Computed values

Al2NP [R3m], -2.4% biaxial strain in the (0001) plane, other dimensions held
functional: vdW-DF-C09
energy relative to the unstrained cell: 13.58 meV/atom
mean in-plane stress, positive in tension: -6.399 GPa